HSE06 ΔSCF on r2SCAN+rVV10 geometries run on α-cristobalite SiO2(101) with 4.9 single silanols per nm², surface O atom (bonded to H and Si, and to Al of the adsorbate; donating an H bond to Cl; 0.2 Å above the adsorbate-free surface's top heavy atom; one of 2 alike) beside reacted Al2Cl6 (split into 2 × AlCl3 (on O)), coverage 0.61 per nm² (remark: its lab check passed, but had no case like this; other products may be lower) finished: O 1s BE (vs. E_vac of the adsorbate-free surface, one-point calibration to experiment) = 539.57 eV, ΔBE(O 1s) vs. the substrate peak = 1.62 eV
PBEsol ΔSCF on r2SCAN+rVV10 geometries run on bare monoclinic-phase HfO2 (001) substrate, O atom (in C2H3O; bonded to C, and to Hf of the surface) of reacted acetic acid (split into C2H3O (on Hf and O) and OH (on Hf)), coverage 0.95 per nm² (remark: its lab check passed, but had no case like this; the surface is metastable, as it has a lower form; other products may be lower) finished: O 1s BE (vs. E_vac of the adsorbate-free surface, one-point calibration to experiment) = 538.15 eV, ΔBE(O 1s) vs. the substrate peak = 1.97 eV